amorphous indium zinc oxide with an atomic In:Zn ratio of 1:5, O atom (neighbours Zn at 1.94 Å (which has 4 O), Zn at 1.95 Å (4 O), Zn at 2.09 Å (5 O), In at 2.15 Å (5 O)), quenched structure 4, no defects, broadening of 1 eV, energy axis shifted so the ZnO peak matches experiment / r2SCAN with half a core hole (remark: not checked against measurements; a learned potential made the glass) / O K-edge XAS peak cross-section (1st of 3 peaks): 0.83 Mb / σ_peak (O K-edge, 2nd of 3 peaks): 1.09 Mb / photoabsorption cross-section σ at the 3rd of 3 O K-edge peaks: 0.59 Mb
amorphous gallium zinc oxide with an atomic Ga:Zn ratio of 2:1, O atom (bonded to 2 Ga and 1 Zn; 2.98 Å from the defect) at an O vacancy holding one H (charge +1; as H on metal; the missing O was bonded to 3 Ga; nearest metals Ga at 1.6 Å, Ga at 2.2 Å, Ga at 2.7 Å, Zn at 3.2 Å and Ga at 3.5 Å) / DFT-r2SCAN (remark: such values missed their lab check; a learned potential made the glass) / ¹⁷O C_Q: 5.16 MHz / quadrupolar asymmetry parameter ηQ: 0.60
aluminum nitride, Si(Al)-Hf(Al), lowest-energy configuration for each charge state / DFT-HSE06 (remark: not checked against measurements) / trap level Et − Ev (+/0): 4.63 eV / pressure coefficient of ε(+1/0) − EV: 15 meV/GPa / pressure coefficient of the energy separation from the (+1/0) level up to the CBM: 28 meV/GPa
Ti_Pd substitutional defect in amorphous Pd₈₀Si₂₀, averaged over sites / PBEsol on r2SCAN geometries (remark: not checked against measurements; a learned potential made the glass; sites were chosen for an easy hop of the host's atom) / defect-pair binding energy with a neighbouring V_Pd (positive: attractive, negative: repulsive): -0.10 eV / ΔE‡ for the hop into a neighboring Pd vacancy: 0.43 eV